Formula, Symmetry, Functional, Density of states within about 0.2 eV of the Fermi energy [states/eV per atom]
MoNZr, No. 129, MVS, 0.404